Computed values

At the GGA-PBE level, B2 AuMg shows a lattice constant a of 3.303 Å, a density of 10.19 g/cm³, a mean distance to the nearest neighbour of 2.861 Å, a shortest distance from Au to its first shell of neighbours of 2.861 Å and a longest distance from Au to its first shell of neighbours of 2.861 Å. Experimentally, AuMg (Pm-3m) has a = 3.266 Å (CsCl type (B2)).
At the GGA-PBEsol level, Sn₃Cu₈Ni (#119) shows a lattice constant a of 4.249 Å, a lattice constant c of 18.21 Å, a density of 9.327 g/cm³ and a mean distance to the nearest neighbour of 2.598 Å.